Within r2SCAN+U, RbV(HPO3)2 (Cmc21) (remark: the magnetic order is undecided) is found to have a highest magnetic moment on any atom of 1.57 μB, a μ_0M of 0.15 T and a FM stabilisation energy against the most favourable competing order of -1 meV per magnetic atom. Within r2SCAN, Fe2Si (P-3m1, #164) is found to have a highest magnetic moment on any atom of 2.83 μB, a μ_0M of 0.00 T, an absolute spin polarisation at the Fermi level of 0.00 % and a FM stabilisation energy against the most favourable competing order of -27 meV per magnetic atom. Within r2SCAN, Fe8Co3 (C2/m, #12) is found to have a highest magnetic moment on any atom of 2.96 μB, a μ_0M of 2.50 T, an absolute spin polarisation at the Fermi level of 14 % and a FM stabilisation energy against the most favourable competing order of 156 meV per magnetic atom. Within r2SCAN, CrThN2 (P4/nmm, #129) is found to have a highest magnetic moment on any atom of 2.47 μB, a μ_0M of 0.00 T, an absolute spin polarisation at the Fermi level of 0.00 % and a FM stabilisation energy against the most favourable competing order of -32 meV per magnetic atom. Within r2SCAN+U+rVV10, FeIrBr6 (C2, #5) is found to have a highest magnetic moment on any atom of 3.98 μB, a μ_0M of 0.00 T and a FM stabilisation energy against the most favourable competing order of -6 meV per magnetic atom. TbFeB (P4/nmm) was studied in r2SCAN (remark: 4f moments left out; the magnetic order is undecided), where its highest magnetic moment on any atom equals 1.80 μB, its μ_0M equals 0.41 T, its absolute spin polarisation at the Fermi level equals 28 % and its FM stabilisation energy against the most favourable competing order equals 0.0 meV per magnetic atom. V4FeGa (C2/m) was studied in r2SCAN, where its highest magnetic moment on any atom equals 2.37 μB, its μ_0M equals 0.20 T, its absolute spin polarisation at the Fermi level equals 10 % and its FM stabilisation energy against the most favourable competing order equals 8 meV per magnetic atom. WNi8 (I4/mmm, #139) was studied in r2SCAN+rVV10, where its highest magnetic moment on any atom equals 0.32 μB, its μ_0M equals 0.19 T, its absolute spin polarisation at the Fermi level equals 53 % and its FM stabilisation energy against the most favourable competing order equals 7 meV per magnetic atom.